Calculated properties

r²SCAN + SOC gives hole-type charge carriers in CaNbO2N (Pmc21) a S at carrier concentration 1e+18 cm⁻³ and T = 900 K of 750 μV/K, a S at carrier concentration 1e+19 cm⁻³ and T = 900 K of 551 μV/K, a S at carrier concentration 1e+20 cm⁻³ and T = 900 K of 354 μV/K and a S at carrier concentration 1e+21 cm⁻³ and T = 900 K of 162 μV/K. r²SCAN + SOC gives n-type carriers in ordered Ga0.25Al0.75Sb (P-43m) (remark: The undoped crystal's own electrons and holes change the coefficient by 10 μV/K or more up to 10¹⁸ per cm³ at 900 K, and the second set's often at heavier doping and lower temperature too. Those values hang on the gap, and on giving electrons and holes the same relaxation time. r2SCAN usually makes a gap too narrow. HSE06 gives these bands a gap of 0.90 eV) a S at carrier concentration 1e+18 cm⁻³ and T = 900 K of -310 μV/K, a S at carrier concentration 1e+19 cm⁻³ and T = 900 K of -238 μV/K and a S at carrier concentration 1e+20 cm⁻³ and T = 900 K of -128 μV/K. r²SCAN + SOC predicts that electrons in pre-perovskite PbTiO3 (I4/m) has a S at carrier concentration 1e+18 cm⁻³ and T = 900 K of -660 μV/K, a S at carrier concentration 1e+19 cm⁻³ and T = 900 K of -462 μV/K, a S at carrier concentration 1e+20 cm⁻³ and T = 900 K of -266 μV/K and a S at carrier concentration 1e+21 cm⁻³ and T = 900 K of -82 μV/K. HSE06 gives hole-type charge carriers in Tb2O2Te (I4/mmm) a S at carrier concentration 1e+18 cm⁻³ and T = 900 K of 724 μV/K, a S at carrier concentration 1e+19 cm⁻³ and T = 900 K of 526 μV/K, a S at carrier concentration 1e+20 cm⁻³ and T = 900 K of 328 μV/K and a S at carrier concentration 1e+21 cm⁻³ and T = 900 K of 139 μV/K. r²SCAN + SOC gives electrons in Li4P4O8N4H4·4H2O (P-1) a S at carrier concentration 1e+18 cm⁻³ and T = 900 K of -568 μV/K, a S at carrier concentration 1e+19 cm⁻³ and T = 900 K of -371 μV/K and a S at carrier concentration 1e+20 cm⁻³ and T = 900 K of -184 μV/K. r²SCAN + SOC predicts that n-type carriers in BaIn2 (Imma) (remark: The undoped crystal's own electrons and holes change the coefficient by 10 μV/K or more up to 10²⁰ per cm³ at 300 K, up to 10²¹ at 600 K and up to 10²¹ at 900 K, and the second set's often at heavier doping and lower temperature too. Those values, of which some even have their sign reversed, hang on the overlap, and on giving electrons and holes the same relaxation time. r2SCAN can close a real gap. HSE06 gives these bands no gap) has a S at carrier concentration 1e+18 cm⁻³ and T = 900 K of 3 μV/K, a S at carrier concentration 1e+19 cm⁻³ and T = 900 K of 3 μV/K, a S at carrier concentration 1e+20 cm⁻³ and T = 900 K of 1 μV/K and a S at carrier concentration 1e+21 cm⁻³ and T = 900 K of -17 μV/K. HSE06 + SOC gives hole-type charge carriers in Sr3LaP3 (P213) a S at carrier concentration 1e+18 cm⁻³ and T = 900 K of 620 μV/K, a S at carrier concentration 1e+19 cm⁻³ and T = 900 K of 423 μV/K, a S at carrier concentration 1e+20 cm⁻³ and T = 900 K of 233 μV/K and a S at carrier concentration 1e+21 cm⁻³ and T = 900 K of 71 μV/K. r²SCAN + SOC predicts that holes in LiAs (P21/c) (remark: The undoped crystal's own electrons and holes change the coefficient by 10 μV/K or more up to 10¹⁹ per cm³ at 900 K, and the second set's often at heavier doping and lower temperature too. Those values hang on the gap, and on giving electrons and holes the same relaxation time. r2SCAN usually makes a gap too narrow. HSE06 gives these bands a gap of 0.98 eV) has a S at carrier concentration 1e+18 cm⁻³ and T = 900 K of 232 μV/K, a S at carrier concentration 1e+19 cm⁻³ and T = 900 K of 421 μV/K, a S at carrier concentration 1e+20 cm⁻³ and T = 900 K of 251 μV/K and a S at carrier concentration 1e+21 cm⁻³ and T = 900 K of 93 μV/K. r²SCAN + SOC predicts that hole-type charge carriers in KLuS2 (R-3m) has a S at carrier concentration 1e+18 cm⁻³ and T = 900 K of 698 μV/K, a S at carrier concentration 1e+19 cm⁻³ and T = 900 K of 500 μV/K, a S at carrier concentration 1e+20 cm⁻³ and T = 900 K of 306 μV/K and a S at carrier concentration 1e+21 cm⁻³ and T = 900 K of 138 μV/K. HSE06 + SOC gives electrons in Ga4AlSb5 (R3m) a S at carrier concentration 1e+18 cm⁻³ and T = 900 K of -519 μV/K, a S at carrier concentration 1e+19 cm⁻³ and T = 900 K of -352 μV/K and a S at carrier concentration 1e+20 cm⁻³ and T = 900 K of -193 μV/K. HSE06 + SOC gives n-type carriers in FeB-type HfSi a S at carrier concentration 1e+18 cm⁻³ and T = 900 K of -32 μV/K, a S at carrier concentration 1e+19 cm⁻³ and T = 900 K of -33 μV/K, a S at carrier concentration 1e+20 cm⁻³ and T = 900 K of -36 μV/K and a S at carrier concentration 1e+21 cm⁻³ and T = 900 K of -51 μV/K. r²SCAN + SOC predicts that n-type carriers in orthorhombic PbZrO3 has a S at carrier concentration 1e+18 cm⁻³ and T = 900 K of -566 μV/K, a S at carrier concentration 1e+19 cm⁻³ and T = 900 K of -370 μV/K, a S at carrier concentration 1e+20 cm⁻³ and T = 900 K of -194 μV/K and a S at carrier concentration 1e+21 cm⁻³ and T = 900 K of -71 μV/K. HSE06 + SOC predicts that n-type carriers in Sr2Cu2ZnO2S2 (I4/mmm) has a S at carrier concentration 1e+18 cm⁻³ and T = 900 K of -456 μV/K, a S at carrier concentration 1e+19 cm⁻³ and T = 900 K of -262 μV/K and a S at carrier concentration 1e+20 cm⁻³ and T = 900 K of -101 μV/K. HSE06 + SOC gives electrons in Mg2HgCdSe4 (I-42m) a S at carrier concentration 1e+18 cm⁻³ and T = 900 K of -404 μV/K, a S at carrier concentration 1e+19 cm⁻³ and T = 900 K of -214 μV/K and a S at carrier concentration 1e+20 cm⁻³ and T = 900 K of -75 μV/K. HSE06 + SOC gives hole-type charge carriers in CsAsF6 (R-3) (remark: The holes are so heavy that they may hop rather than move in bands, which the calculation assumes) a S at carrier concentration 1e+18 cm⁻³ and T = 900 K of 940 μV/K, a S at carrier concentration 1e+19 cm⁻³ and T = 900 K of 742 μV/K, a S at carrier concentration 1e+20 cm⁻³ and T = 900 K of 544 μV/K and a S at carrier concentration 1e+21 cm⁻³ and T = 900 K of 345 μV/K. HSE06 + SOC gives electrons in BaLa2MgO5 (Immm) a S at carrier concentration 1e+18 cm⁻³ and T = 900 K of -656 μV/K, a S at carrier concentration 1e+19 cm⁻³ and T = 900 K of -458 μV/K, a S at carrier concentration 1e+20 cm⁻³ and T = 900 K of -266 μV/K and a S at carrier concentration 1e+21 cm⁻³ and T = 900 K of -107 μV/K. r²SCAN + SOC gives hole-type charge carriers in BaCa2MgSi2O8 (P-3) (remark: The holes are so heavy that they may hop rather than move in bands, which the calculation assumes) a S at carrier concentration 1e+18 cm⁻³ and T = 900 K of 872 μV/K, a S at carrier concentration 1e+19 cm⁻³ and T = 900 K of 674 μV/K, a S at carrier concentration 1e+20 cm⁻³ and T = 900 K of 475 μV/K and a S at carrier concentration 1e+21 cm⁻³ and T = 900 K of 277 μV/K. HSE06 + SOC gives holes in AuIrSe2 (R-3m) a S at carrier concentration 1e+18 cm⁻³ and T = 900 K of 705 μV/K, a S at carrier concentration 1e+19 cm⁻³ and T = 900 K of 515 μV/K, a S at carrier concentration 1e+20 cm⁻³ and T = 900 K of 317 μV/K and a S at carrier concentration 1e+21 cm⁻³ and T = 900 K of 127 μV/K. HSE06 + SOC gives hole-type charge carriers in CsMo3Se3 (P63/m) a S at carrier concentration 1e+18 cm⁻³ and T = 900 K of -4 μV/K, a S at carrier concentration 1e+19 cm⁻³ and T = 900 K of -4 μV/K and a S at carrier concentration 1e+20 cm⁻³ and T = 900 K of -6 μV/K. r²SCAN + SOC predicts that n-type carriers in ordered Hf0.5Ti0.5O2 (P-1) (remark: The electrons are so heavy that they may hop rather than move in bands, which the calculation assumes) has a S at carrier concentration 1e+18 cm⁻³ and T = 900 K of -880 μV/K, a S at carrier concentration 1e+19 cm⁻³ and T = 900 K of -681 μV/K, a S at carrier concentration 1e+20 cm⁻³ and T = 900 K of -483 μV/K and a S at carrier concentration 1e+21 cm⁻³ and T = 900 K of -285 μV/K. r²SCAN + SOC predicts that n-type carriers in Sr2ScTaS6 (P21/c) (remark: The undoped crystal's own electrons and holes change the coefficient by 10 μV/K or more up to 10¹⁸ per cm³ at 900 K, and the second set's often at heavier doping and lower temperature too. Those values hang on the gap, and on giving electrons and holes the same relaxation time. r2SCAN usually makes a gap too narrow. HSE06 gives these bands a gap of 1.62 eV) has a S at carrier concentration 1e+18 cm⁻³ and T = 900 K of -689 μV/K, a S at carrier concentration 1e+19 cm⁻³ and T = 900 K of -504 μV/K, a S at carrier concentration 1e+20 cm⁻³ and T = 900 K of -308 μV/K and a S at carrier concentration 1e+21 cm⁻³ and T = 900 K of -122 μV/K. r²SCAN + SOC gives hole-type charge carriers in NiP (Pbca) (remark: The undoped crystal's own electrons and holes change the coefficient by 10 μV/K or more up to 10²¹ per cm³ at 300 K, up to 10²¹ at 600 K and up to 10²¹ at 900 K, and the second set's often at heavier doping and lower temperature too. Those values, of which some even have their sign reversed, hang on the overlap, and on giving electrons and holes the same relaxation time. r2SCAN can close a real gap. HSE06 gives these bands no gap) a S at carrier concentration 1e+18 cm⁻³ and T = 900 K of -12 μV/K, a S at carrier concentration 1e+19 cm⁻³ and T = 900 K of -12 μV/K, a S at carrier concentration 1e+20 cm⁻³ and T = 900 K of -11 μV/K and a S at carrier concentration 1e+21 cm⁻³ and T = 900 K of -5 μV/K. HSE06 + SOC gives n-type carriers in Hg2BeTe3 (Cmc21) a S at carrier concentration 1e+18 cm⁻³ and T = 900 K of -375 μV/K, a S at carrier concentration 1e+19 cm⁻³ and T = 900 K of -209 μV/K and a S at carrier concentration 1e+20 cm⁻³ and T = 900 K of -131 μV/K. r²SCAN + SOC predicts that electrons in CaMg2Bi2 (P-3m1) (remark: The undoped crystal's own electrons and holes change the coefficient by 10 μV/K or more up to 10¹⁸ per cm³ at 600 K and up to 10¹⁹ at 900 K, and the second set's often at heavier doping and lower temperature too. Those values hang on the gap, and on giving electrons and holes the same relaxation time. r2SCAN usually makes a gap too narrow. HSE06 gives these bands a gap of 0.51 eV) has a S at carrier concentration 1e+18 cm⁻³ and T = 900 K of -136 μV/K, a S at carrier concentration 1e+19 cm⁻³ and T = 900 K of -398 μV/K, a S at carrier concentration 1e+20 cm⁻³ and T = 900 K of -277 μV/K and a S at carrier concentration 1e+21 cm⁻³ and T = 900 K of -106 μV/K. r²SCAN + SOC gives hole-type charge carriers in Ca3Mg2Cu2As4 (P-3m1) (remark: The undoped crystal's own electrons and holes change the coefficient by 10 μV/K or more up to 10¹⁸ per cm³ at 600 K and up to 10¹⁹ at 900 K, and the second set's often at heavier doping and lower temperature too. Those values hang on the gap, and on giving electrons and holes the same relaxation time. r2SCAN usually makes a gap too narrow. HSE06 gives these bands a gap of 0.87 eV) a S at carrier concentration 1e+18 cm⁻³ and T = 900 K of 144 μV/K, a S at carrier concentration 1e+19 cm⁻³ and T = 900 K of 282 μV/K and a S at carrier concentration 1e+20 cm⁻³ and T = 900 K of 159 μV/K. r²SCAN + SOC gives holes in WO3 (Pbcm) a S at carrier concentration 1e+18 cm⁻³ and T = 900 K of 799 μV/K, a S at carrier concentration 1e+19 cm⁻³ and T = 900 K of 601 μV/K, a S at carrier concentration 1e+20 cm⁻³ and T = 900 K of 404 μV/K and a S at carrier concentration 1e+21 cm⁻³ and T = 900 K of 213 μV/K. HSE06 + SOC predicts that hole-type charge carriers in YAgSe2 (P-421m) has a S at carrier concentration 1e+18 cm⁻³ and T = 900 K of 572 μV/K, a S at carrier concentration 1e+19 cm⁻³ and T = 900 K of 376 μV/K, a S at carrier concentration 1e+20 cm⁻³ and T = 900 K of 198 μV/K and a S at carrier concentration 1e+21 cm⁻³ and T = 900 K of 125 μV/K. r²SCAN + SOC gives hole-type charge carriers in θ-Al2O3 a S at carrier concentration 1e+18 cm⁻³ and T = 900 K of 792 μV/K, a S at carrier concentration 1e+19 cm⁻³ and T = 900 K of 593 μV/K, a S at carrier concentration 1e+20 cm⁻³ and T = 900 K of 395 μV/K and a S at carrier concentration 1e+21 cm⁻³ and T = 900 K of 202 μV/K. HSE06 + SOC gives holes in MgCdZn2Se4 (I-42m) a S at carrier concentration 1e+18 cm⁻³ and T = 900 K of 693 μV/K, a S at carrier concentration 1e+19 cm⁻³ and T = 900 K of 495 μV/K, a S at carrier concentration 1e+20 cm⁻³ and T = 900 K of 302 μV/K and a S at carrier concentration 1e+21 cm⁻³ and T = 900 K of 138 μV/K. r²SCAN + SOC predicts that n-type carriers in TiP2 (Pnma) (remark: The undoped crystal's own electrons and holes change the coefficient by 10 μV/K or more up to 10²¹ per cm³ at 300 K, up to 10²¹ at 600 K and up to 10²¹ at 900 K, and the second set's often at heavier doping and lower temperature too. Those values hang on the overlap, and on giving electrons and holes the same relaxation time. r2SCAN can close a real gap. HSE06 gives these bands no gap) has a S at carrier concentration 1e+18 cm⁻³ and T = 900 K of -26 μV/K, a S at carrier concentration 1e+19 cm⁻³ and T = 900 K of -26 μV/K, a S at carrier concentration 1e+20 cm⁻³ and T = 900 K of -28 μV/K and a S at carrier concentration 1e+21 cm⁻³ and T = 900 K of -38 μV/K. r²SCAN + SOC gives hole-type charge carriers in ordered Mg0.25Hg0.75Te (I-42m) (remark: The undoped crystal's own electrons and holes change the coefficient by 10 μV/K or more up to 10¹⁸ per cm³ at 300 K, up to 10¹⁹ at 600 K and up to 10¹⁹ at 900 K, and the second set's often at heavier doping and lower temperature too. Those values, of which some even have their sign reversed, hang on the gap, and on giving electrons and holes the same relaxation time. r2SCAN usually makes a gap too narrow. HSE06 gives these bands a gap of 0.54 eV) a S at carrier concentration 1e+18 cm⁻³ and T = 900 K of -86 μV/K, a S at carrier concentration 1e+19 cm⁻³ and T = 900 K of 140 μV/K, a S at carrier concentration 1e+20 cm⁻³ and T = 900 K of 224 μV/K and a S at carrier concentration 1e+21 cm⁻³ and T = 900 K of 90 μV/K. HSE06 + SOC gives electrons in Sc2O2S (P63/mmc) a S at carrier concentration 1e+18 cm⁻³ and T = 900 K of -661 μV/K, a S at carrier concentration 1e+19 cm⁻³ and T = 900 K of -463 μV/K, a S at carrier concentration 1e+20 cm⁻³ and T = 900 K of -269 μV/K and a S at carrier concentration 1e+21 cm⁻³ and T = 900 K of -102 μV/K.